DFT results

compound	symmetry	case	theory	ionization energy [eV]
Sr3CaTi4O12	Pm	(010) surface	DFT-r2SCAN	4.28
monazite-type lead(II) selenate	-	(011) facet	r²SCAN+rVV10	7.77
GdCrTeO6	#163	(10-12) facet	r²SCAN+U	5.36
tetradymite Bi14Te13S8	#148	(0001) facet	r²SCAN+rVV10	5.71